Computed values

Crystal, Symmetry, Functional, Free-ion μ_eff of the f ion at 300 K [μ_B]
UAu3Al4, P4/mmm, the free ion's multiplets, 3.8